Simulation summary

Formula & Space group & Functional & N(E) within ~0.2 eV of E$_{F}$ [states/eV per atom] \\
\hline
PtHfSe$_{2}$Te$_{2}$ & P-3m1 & rev-vdW-DF2 & 0.224 \\